The (11-20) surface of C2Mo3N2Ta (P-6m2, no. 187) (film 4.3 angstroms in thickness) was studied in optB88-vdW, where its E_vac − EF equals 4.41 eV.

A (110) film of CaPdBi (about 7 Å thick) was studied in r2SCAN, where its E_vac − EF equals 3.62 eV.

A (110) film of La2AuCu (about 8 Å thick (on the ordered crystal's own axes)) was studied in N12-SX (remark: doubtful: this k-mesh is coarse for a metal), where its E_vac − EF equals 2.76 eV.

Within HSE12s, the (110) surface of Al3Co2Pd (P4/mmm, no. 123) (film 7.9 angstroms in thickness) (remark: doubtful: the cells may be in different spin or electronic states, so their differences needn't come from the stated change) is found to have an E_vac − EF of 4.61 eV.

Within BEEF-vdW, a (110)-oriented film of Au2La (approximately 8 Å thick) is found to have an E_vac − EF of 3.63 eV.

Within r2SCAN+SOC, the (110) surface of IrPtRh2 (P4/mmm, no. 123) (film 7.6 angstroms in thickness) is found to have an E_vac − EF of 5.38 eV.

Within r2SCAN, the (11-20) surface of Al2EuGe2 (P-3m1, no. 164) (film 8.4 angstroms in thickness) is found to have an E_vac − EF of 3.44 eV.

The (0001) surface of Fe2MnNi2 (R-3m, no. 166) (film 4.0 angstroms in thickness) was studied in BEEF-vdW, where its E_vac − EF equals 4.02 eV.